Relaxed structures from a DFT study of these cases:
- cleavage on the (11-20) plane of Mg (P63/mmc)
- the (11-20) surface of Mg (P63/mmc)

They can include metastable forms, forms that only their symmetry keeps from distorting, and reference structures, such as a clean host or a free molecule. Many lattices were held, and may come from another functional. Learned potentials proposed many of the starting structures, and made any amorphous part.

A slab (20 Mg atoms), relaxed in r2SCAN with the first 6 atoms held:
20
Lattice="5.1448 0 0 0 5.496 0 0 0 28.4" pbc="T T F"
Mg 1.286 1.832 12.596
Mg 3.859 3.664 12.596
Mg 3.859 0.916 14.183
Mg 1.286 4.58 14.183
Mg 1.286 1.832 15.769
Mg 3.859 3.664 15.769
Mg 3.859 3.504 6.436
Mg 3.859 0.829 7.778
Mg 1.286 4.557 7.775
Mg 1.286 1.827 9.311
Mg 3.859 3.621 9.461
Mg 3.859 0.896 10.993
Mg 1.286 4.577 10.978
Mg 3.859 0.919 17.388
Mg 1.286 4.6 17.372
Mg 1.286 1.875 18.904
Mg 3.859 3.669 19.054
Mg 3.859 0.939 20.591
Mg 1.286 4.667 20.588
Mg 1.286 1.991 21.93

A slab (20 Mg atoms), relaxed in r2SCAN with the first 4 atoms held:
20
Lattice="5.1448 0 0 0 5.496 0 0 0 26.8" pbc="T T F"
Mg 1.286 1.832 12.596
Mg 3.858 3.664 12.596
Mg 3.858 0.916 14.183
Mg 1.286 4.58 14.183
Mg 1.286 1.871 6.323
Mg 3.858 3.637 6.32
Mg 3.858 0.897 7.784
Mg 1.286 4.61 7.788
Mg 1.286 1.838 9.426
Mg 3.858 3.663 9.424
Mg 3.858 0.908 11.005
Mg 1.286 4.59 11.008
Mg 1.286 1.842 15.771
Mg 3.858 3.656 15.774
Mg 3.858 0.915 17.354
Mg 1.286 4.586 17.353
Mg 1.286 1.862 18.991
Mg 3.858 3.645 18.994
Mg 3.858 0.889 20.459
Mg 1.286 4.619 20.456

A slab (40 Mg atoms), relaxed in r2SCAN with the first 8 atoms held:
40
Lattice="5.1448 0 0 0 10.9919 0 0 0 26.8" pbc="T T F"
Mg 1.286 1.832 12.596
Mg 3.859 3.664 12.596
Mg 1.286 7.328 12.596
Mg 3.859 9.16 12.596
Mg 3.859 0.916 14.183
Mg 1.286 4.58 14.183
Mg 3.859 6.412 14.183
Mg 1.286 10.076 14.183
Mg 1.286 1.863 6.319
Mg 3.859 3.633 6.319
Mg 1.286 7.359 6.319
Mg 3.859 9.129 6.319
Mg 3.859 0.894 7.783
Mg 1.286 4.602 7.783
Mg 3.859 6.39 7.783
Mg 1.286 10.098 7.783
Mg 1.286 1.834 9.423
Mg 3.859 3.661 9.423
Mg 1.286 7.33 9.423
Mg 3.859 9.157 9.423
Mg 3.859 0.908 11.006
Mg 1.286 4.588 11.006
Mg 3.859 6.404 11.006
Mg 1.286 10.084 11.006
Mg 1.286 1.84 15.773
Mg 3.859 3.656 15.773
Mg 1.286 7.336 15.773
Mg 3.859 9.152 15.773
Mg 3.859 0.914 17.355
Mg 1.286 4.582 17.355
Mg 3.859 6.409 17.355
Mg 1.286 10.078 17.355
Mg 1.286 1.854 18.996
Mg 3.859 3.642 18.996
Mg 1.286 7.35 18.996
Mg 3.859 9.138 18.996
Mg 3.859 0.885 20.46
Mg 1.286 4.611 20.46
Mg 3.859 6.381 20.46
Mg 1.286 10.107 20.46

A slab (40 Mg atoms), relaxed in r2SCAN with the first 12 atoms held:
40
Lattice="5.1448 0 0 0 10.9919 0 0 0 28.4" pbc="T T F"
Mg 1.286 1.832 12.596
Mg 3.859 3.664 12.596
Mg 1.286 7.328 12.596
Mg 3.859 9.16 12.596
Mg 3.859 0.916 14.183
Mg 1.286 4.58 14.183
Mg 3.859 6.412 14.183
Mg 1.286 10.076 14.183
Mg 1.286 1.832 15.769
Mg 3.859 3.664 15.769
Mg 1.286 7.328 15.769
Mg 3.859 9.16 15.769
Mg 1.286 1.886 6.381
Mg 3.859 3.61 6.381
Mg 3.859 0.863 7.771
Mg 1.286 4.633 7.771
Mg 3.859 6.411 7.846
Mg 1.286 10.077 7.846
Mg 1.286 7.337 9.368
Mg 3.859 9.151 9.368
Mg 1.286 1.849 9.45
Mg 3.859 3.647 9.45
Mg 3.859 0.891 10.996
Mg 1.286 4.605 10.996
Mg 3.859 6.427 11.002
Mg 1.286 10.061 11.002
Mg 3.859 0.891 17.37
Mg 1.286 4.605 17.37
Mg 3.859 6.427 17.363
Mg 1.286 10.061 17.363
Mg 1.286 1.849 18.915
Mg 3.859 3.647 18.915
Mg 1.286 7.337 18.998
Mg 3.859 9.151 18.998
Mg 3.859 6.411 20.519
Mg 1.286 10.077 20.519
Mg 3.859 0.863 20.595
Mg 1.286 4.633 20.595
Mg 1.286 1.886 21.984
Mg 3.859 3.61 21.984
